DFT results

Task: estimate the DFT (PBEsol) result for tetragonal AlInTe2 (space group I4/mcm, #140) (initial space group C2/c).
Answer: relative total energy (I4/mcm phase taken as zero) 0 meV per atom